When the O atom (of those within 4 Å) whose 1s level changes most at an O vacancy (charge +2) in amorphous InGaZnO4 is calculated with r2SCAN with half a core hole (remark: such values missed their lab check; a learned potential made the glass; some sites include a lasting rearrangement of the glass), the shift of the onset of the O K-edge absorption (relative to the same atom without the defect, mean over the 6 sites where it's bonded to 1 In, 1 Ga and 1 Zn) is -0.27 eV, the shift of the onset of the O K-edge absorption (relative to the same atom without the defect, mean over the 9 sites where it's bonded to 1 In, 1 Ga and 2 Zn) is 0.09 eV, the shift of the onset of the O K-edge absorption (relative to the same atom without the defect, mean over the 3 sites where it's bonded to 1 In and 2 Zn) is -0.04 eV, the shift of the centroid of the O K-edge absorption (relative to the same atom without the defect, mean over 64 sites) is -0.16 eV, the shift of the centroid of the O K-edge absorption (relative to the same atom without the defect, lowest of 64 sites) is -0.80 eV and the shift of the centroid of the O K-edge absorption (relative to the same atom without the defect, highest of 64 sites) is 0.54 eV.